DFT results

crystal; case; functional; remark; +1/0 trap level above the valence band edge of amorphous InGaZn₄O₇ [eV]
N substituting for O near the a-Al₂O₃/a-InGaZn₄O₇ interface; 2.3 Å from interface 1 in a-Al₂O₃, coordinated by 4 Al; TASK; "one site in one model; a metastable level in HSE06; the glass itself may hold the carrier; the same calculation in HSE06 missed its lab check"; 0.70